Computed values

[HSE06] diamond cubic Si, complex formed by gold at a substitutional site and an interstitial vanadium atom, charge -1, spin 3/2, about C3v symmetry, nucleus: Si with 4 Si at 2.32 to 2.36 Å, 4.81 Å from the atom with the most spin, mean of 3 alike (remark: sensitive to the k-mesh): Voronoi atomic spin population ρ = 0.019 electrons, local s-channel spin population (PAW-sphere projection) = 0.005 electrons, p-orbital spin population in the atom's PAW sphere = 0.001 electrons, d-projected spin magnetization within the atom's PAW sphere = 0.002 electrons
[HSE06] 4H-SiC, Si_C-O_i associate, 4H polytype, charge +1, spin 1/2, on the quasi-cubic site of C, about C1 symmetry, nucleus: Si with 1 O at 1.65 Å and 3 C at 1.85 to 1.86 Å, 2.79 Å from the atom with the most spin (remark: this charge is never the stable one): Voronoi atomic spin population ρ = 0.021 electrons, local s-channel spin population (PAW-sphere projection) = 0.005 electrons, p-orbital spin population in the atom's PAW sphere = 0.015 electrons, d-projected spin magnetization within the atom's PAW sphere = 0.003 electrons
[HSE06] cubic GaP, Cd_Ga-O_P associate, charge -1, spin 1/2, about C3v symmetry, nucleus: Ga with 4 P at 2.36 to 2.37 Å, 7.9 Å from the atom with the most spin, mean of 6 alike (remark: this charge is never the stable one; probably depends on the cell's size): Voronoi atomic spin population ρ = 0.005 electrons, local s-channel spin population (PAW-sphere projection) = 0.002 electrons, p-orbital spin population in the atom's PAW sphere = 0.002 electrons
[HSE06] monoclinic HfO2, Lu_Hf-Ta_Hf associate, charge +1, spin 1/2, about C1 symmetry, nucleus: Ta with 7 O at 1.91 to 2.21 Å, part of the defect, 3.71 Å from the atom with the most spin: Voronoi atomic spin population ρ = -0.001 electrons, local s-channel spin population (PAW-sphere projection) = -0.001 electrons, d-projected spin magnetization within the atom's PAW sphere = -0.001 electrons
[DD-PBE0 on HSE06 geometries] ordered Hf0.5Zr0.5O2 [Pc, #7], Y_Zr-Vac_O associate, polar orthorhombic phase, Hf and Zr in alternate (001) planes, charge 0, spin 1/2, on the O site with 1 Hf and 2 Zr at a mean 2.11 Å, about C1 symmetry, nucleus: Hf with 7 O at 2.04 to 2.27 Å, 3.52 Å from the atom with the most spin: Voronoi atomic spin population ρ = 0.005 electrons
[DD-PBE0 on HSE06 geometries] alpha-Al2O3, Mo_Al, charge -1, spin 1, about C3 symmetry, nucleus: Mo with 6 O at 2.10 to 2.12 Å, part of the defect and with the most spin: Voronoi atomic spin population ρ = 1.604 electrons
[HSE06] monoclinic ZrO2 [P2_1/c, #14], S_O, charge -1, spin 1/2, on the O site with 3 Zr at a mean 2.09 Å, about C1 symmetry, nucleus: Zr with 7 O at 2.03 to 2.32 Å, 4.0 Å from the atom with the most spin: Voronoi atomic spin population ρ = 0.026 electrons, local s-channel spin population (PAW-sphere projection) = 0.002 electrons, d-projected spin magnetization within the atom's PAW sphere = 0.020 electrons
[PBEsol on HSE06 geometries] hexagonal La2O3, Co_La, charge +3, spin 5/2, about Cs symmetry, nucleus: La with 7 O at 2.35 to 2.69 Å, 3.97 Å from the atom with the most spin, mean of 2 alike (remark: a lower, rearranged state exists; not a gapped ground state in this method): Voronoi atomic spin population ρ = 0.008 electrons
[HSE06] diamond-cubic Ge, S_Ge-O_i associate, at the measured lattice, charge +1, spin 1/2, about C1 symmetry, nucleus: Ge with 4 Ge at 2.44 to 2.45 Å, 3.92 Å from the atom with the most spin: Voronoi atomic spin population ρ = 0.035 electrons, local s-channel spin population (PAW-sphere projection) = 0.007 electrons, p-orbital spin population in the atom's PAW sphere = 0.011 electrons, d-projected spin magnetization within the atom's PAW sphere = 0.002 electrons